First-principles data

optB88-vdW gives a freestanding sheet of zirconium triselenide (ZrSe<sub>3</sub>) (#11) (thickness 1 layer) an E<sub>vac</sub> − E<sub>CBM</sub> of 5.11 eV.